formula  symmetry  functional  volume [Å³/atom]
SiGa  I-4m2  DFT (LDA)  16.4
K4PtNiH4  P4/mmm  DFT-PBE  20.7